DFT-r2SCAN run on monoclinic ZrO2 (P21/c), N on O's site next to Ti on Zr's site, in its lowest form at each charge (remark: not checked against measurements) finished: lowest principal value of the elastic dipole tensor for q = -1, EF = E_VBM (positive = expansive) = -9.0 eV, second-largest principal value of the elastic dipole tensor Pij at q = -1 with the Fermi level at the valence band edge (positive sign for expansion) = -3.3 eV, most positive principal value of the elastic dipole tensor for charge state -1, Fermi level pinned at the VBM (positive for an expansive defect) = -1.4 eV
PBEsol on HSE06 geometries run on hexagonal boron nitride, pair made of antisite B on the N sublattice and antisite N on the B sublattice, at the measured lattice, charge -1, spin 1/2, about C1 symmetry, nucleus: B with 2 N at 1.38 to 1.47 Å and 1 B at 1.60 Å, 1.6 Å from the atom with the most spin (remark: this charge is never the stable one) finished: a_iso(¹¹B) = -3.30 MHz, axial part b of the boron-11 hyperfine tensor (where A∥ = a + 2b) = 14.0 MHz, ¹¹B quadrupolar coupling constant CQ = 2.70 MHz, spin-up minus spin-down electron count in the atom's Voronoi cell = 0.216 electrons
optB88-vdW//rev-vdW-DF2 run on dissociation of adsorbed RhCl(PF₃)₂ into adsorbed Rh(PF₃)₂ and Cl on CO-precovered Rh(211) (7.3 CO per nm²), 1.78 nm² cell (remark: the same calculation in rev-vdW-DF2 missed its lab check on clean surfaces' barriers) finished: ETS relative to the gas-phase reactant = -3.15 eV
DFT-r2SCAN run on a-InGaZnO (In:Ga:Zn = 1:2:1), In atom (neighbours O at 2.11, 2.12, 2.14 and 2.18 Å; H at 1.98 Å; nearest metal Ga at 3.18 Å; 1.98 Å from the defect) at an O vacancy holding one H (charge 0; as H on metal; the missing O was bonded to 1 In, 1 Ga and 1 Zn; nearest metals Zn at 1.7 Å, Ga at 2.0 Å, In at 2.6 Å, Ga at 3.1 Å and Ga at 3.3 Å) (remark: a learned potential made the glass; it may ionize in a larger cell; this form is never the stable one in HSE06) finished: site-projected s spin magnetisation (PAW sphere) = 0.036 electrons, on-site p spin magnetisation within the PAW radius = 0.018 electrons, net spin of d character in the atom's projector augmented-wave sphere = 0.005 electrons
ωB97M-V//ωB97X-D3(BJ) run on bimolecular gas-phase exchange TiF₄ + SnCl₄ → TiClF₃ + SnCl₃F finished: κ_Eck at 100 °C for the highest-lying TS = 1, κ_Eck at 200 °C for the highest-lying TS = 1, κ_Eck at 300 °C for the highest-lying TS = 1, κ_Eck at 400 °C for the highest-lying TS = 1
r2SCAN-D4/SMD//B3LYP-D4 with no outer waters run on aqueous conversion of [Bi(SO4)(OH)(H2O)5] (distorted pentagonal bipyramidal, singlet, ligand bound by 1 sulfuryl O) to [Bi(SO4)(OH)(H2O)3] (octahedral, singlet, ligand bound by 2 sulfuryl O), balanced by liquid water; ligand, in any protonation state: sulfate (remark: not checked against measurements) finished: standard Gibbs energy difference (products − reactants) at 25 °C = -1.4 kJ mol⁻¹
HSE06 on r2SCAN geometries run on a-InGaZnO (In:Ga:Zn = 1:3:2), Ga atom (bonded to 4 O; 3.88 Å from the defect) at an O vacancy (charge 0; the missing O was bonded to 1 In and 2 Ga; nearest metals Ga at 1.8 Å, In at 1.8 Å, Ga at 2.8 Å, Ga at 3.3 Å and Zn at 3.3 Å) (remark: such values missed their lab check; a learned potential made the glass) finished: nuclear quadrupole coupling constant C_Q of ⁷¹Ga = 20.8 MHz
rev-vdW-DF2 run on cleavage of SiH₂I₂* into SiHI₂* and H* on NiSi(111) with Ni/Si termination and 1.9 preadsorbed EtCp per nm², 1.54 nm² cell (remark: this method missed its lab check on clean surfaces' barriers; the saddle has no imaginary mode on a rigid slab) finished: activation energy (Ea) relative to the adsorbed reactant state = 0.03 eV, Ea of the reverse step, with the products adsorbed apart as the reference = 1.13 eV, ETS relative to the gas-phase reactant = -0.97 eV
rev-vdW-DF2 run on amorphous Si3N4 with 4.3 F and 4.3 NH per nm², band of the antisymmetric Si-N stretch of NH bonded to two Si (one mode per cell), 1.2 nm² cell (remark: not checked against measurements; one small patch, and a learned potential made the glass) finished: surface-normal component of the infrared intensity per cell = 0.0 km/mol
PBEsol on HSE06 geometries run on α-Al2O3 (R-3c), Ga on Al's site next to Zn on Al's site, charge +1, spin 1, about C1 symmetry, nucleus: O with 3 Al at 1.89 to 2.03 Å and 1 Zn at 2.23 Å, with the most spin (remark: HSE06, which gave the structure, may spread the hole too far) finished: ¹⁷O A_iso = -8.49 MHz, anisotropic ¹⁷O hyperfine coupling constant b (A∥ = a + 2b) = -31.4 MHz, ¹⁷O NQCC = -6.23 MHz, spin-up minus spin-down electron count in the atom's Voronoi cell = 0.399 electrons
DFT-r2SCAN run on 4H-silicon carbide, pair made of Be substituting for Si and F at an interstitial site, 4H polytype, charge -1, C1 symmetry, atom: the defect's F, with 1 C and 1 Be as neighbours finished: on-site IFC along the stiffest principal axis (rest of the lattice fixed) = 42.0 eV/Å², on-site IFC (intermediate axis, other atoms fixed) = 5.21 eV/Å², minimum principal value of the onsite force-constant tensor Φii (all other atoms clamped) = 1.34 eV/Å²
harmonic transition-state theory on RPBE//rev-vdW-DF2 run on scission of surface-bound (CH₃)₂NNH₂ into surface-bound N(CH₃)₂ and NH₂ on Mo(110) predosed with Cl to 8.0 atoms/nm², 1.12 nm² cell (remark: the barrier may be too high, as the path starts above the reactants' lowest state; the layer rearranges into a higher form than its reference, and a lower one may exist; may be too fast, as any rise to the separated fragments isn't counted) finished: log10(reaction probability per collision from the gas) at 300 °C, site blocking by the layer ignored = -24.6
HSE06 on r2SCAN geometries run on a-InGaZnO (In:Ga:Zn = 2:3:1), O atom (bonded to 1 In and 2 Ga at 1.83 to 2.13 Å) (the lower in coupling of 2 such), defect-free, quenched sample 7 (remark: such values missed their lab check; a learned potential made the glass) finished: C_Q (e²qQ/h) of ¹⁷O = 4.77 MHz
r2SCAN+rVV10 run on fully passivated Si(100)-2×1 with one OH on each dimer atom along one side of the row and one H on each along the other, band of the O-H stretch of OH bonded to Si (one mode per cell) at the reacting site after the step O-H* + O-MoO2Cl* → (O)2MoO2* + HCl (earlier: MoO2Cl2 binds at O-H and loses Cl as HCl), 1.2 nm² cell (remark: not checked against measurements; the product may have lower forms) finished: surface-normal component of the infrared intensity per cell = 27 km/mol
PBEsol on HSE06 geometries run on zinc-blende gallium(III) arsenide, pair made of antisite Ga on the As sublattice and S substituting for As, charge 0, spin 1/2, about C1 symmetry, nucleus: As with 4 Ga at 2.45 to 2.51 Å, 3.95 Å from the atom with the most spin (remark: sensitive to the k-mesh) finished: spin-up minus spin-down electron count in the atom's Voronoi cell = 0.058 electrons
DFT-PBEsol run on C diffusion along the coincidence interface of Mo(001) with TiN(001), matched at 8:9 surface cells, rotated by 45°, TiN strained by -0.7% and -0.7% (remark: the same calculation in r2SCAN missed its lab check; an idealized interface) finished: barrier to interstitial diffusion of C along [010] = 2.20 eV, barrier to interstitial diffusion of C along [1̄00] = 2.20 eV
HSE06 on r2SCAN geometries run on amorphous Ga-Zn-O with Ga:Zn = 1:1, O atom (bonded to 2 Ga and 1 Zn; 2.62 Å from the defect) at interstitial H (charge -1; as H on metal; nearest metals Ga at 1.5 Å, Zn at 2.8 Å, Zn at 2.9 Å, Ga at 3.1 Å and Ga at 3.2 Å) (remark: such values missed their lab check; a learned potential made the glass; usually not the lowest form at this charge) finished: C_Q (e²qQ/h) of ¹⁷O = 5.21 MHz
harmonic transition-state theory on optB88-vdW//rev-vdW-DF2 run on reaction H2O* + O* → 2 OH* on Al-terminated D023-ZrAl3(110) (remark: the same calculation in rev-vdW-DF2 missed its lab check on barriers; the barrier may be too low, as DFT didn't follow the whole path) finished: log10 of the forward rate coefficient in s⁻¹ per surface site at 200 °C, for unit coverages of the reactants = 11.1, log10 of the forward rate coefficient in s⁻¹ per surface site at 300 °C, for unit coverages of the reactants = 11.2, log10 of the forward rate coefficient in s⁻¹ per surface site at 400 °C, for unit coverages of the reactants = 11.3, 300 °C reverse rate constant per site at unit coverages, log10(k/s⁻¹) = 4.5
DFT-r2SCAN run on As substituting for the Si atom at a dangling-bond site (three C back bonds) near the interface between SiO₂ and the polar faces of 4H-SiC, 0.8 Å into the 4H-SiC from interface 1, the Si face, (0001), of 4H-SiC against SiO2 (remark: one site in one model; the same calculation in HSE06 missed its lab check) finished: (+1/0) charge transition level above the VBM of 4H-SiC = 0.03 eV
binary-encounter-Bethe (BEB) theory on G0W0 levels//ωB97X-D3(BJ) run on gaseous Te(vinyl)Cl, name: chloro(vinyl)tellurium (remark: not checked against measurements) finished: energy of the electron-impact ionisation cross-section maximum = 62 eV
r2SCAN-D4//ωB97X-D3(BJ) (ωB97X-V for some structures) run on reaction of WOF₄ with SiH₂Cl₂ to form WO(SiHCl₂)F₃ and HF in the gas phase (remark: not checked against measurements) finished: Δ‡H at 298 K (singlet PES, referenced to separated reactants) = 187.9 kJ mol⁻¹
DFT-r2SCAN run on ordered Ga₀.₇₅Al₀.₂₅P (P4̄3m), Sb substituting for Al, an ordered alloy finished: number of unpaired spins in charge state +2 = 0.0, number of unpaired spins in charge state +1 = 1, number of unpaired spins in charge state 0 = 0.0, local magnetic moment on the Sb atom in charge state +1, within its PAW sphere = 0.09 μB
dielectric-dependent r2SCAN hybrid on r2SCAN geometries run on gallium antimonide (F4̄3m), Zn_i at the 30° Sb-core Shockley partial, Burgers vector 1/6⟨112⟩, line along ⟨110⟩, glide plane (111), core structure: glide set, with its core atoms paired along the line, one defect per 17.3 Å of line (remark: the same calculation in r2SCAN missed its lab check in Si; an electronic state is unsure) finished: Eb to the dislocation (q = 0, Eb > 0 attractive) = 1.16 eV
DFT-r2SCAN run on dimolybdenum carbide (Pbcn), vacancy-assisted La migration, on Mo's site, paired with a vacancy of Mo, axes a < c < b (remark: not checked against measurements; activation energies built on it missed their lab check) finished: migration energy along [201̄] = 4.83 eV, upper limit on the migration energy for diffusion in all three dimensions = 4.95 eV, maximum saddle-point energy of the dopant-moving jumps, with the lowest dopant–vacancy pair as zero = 3.90 eV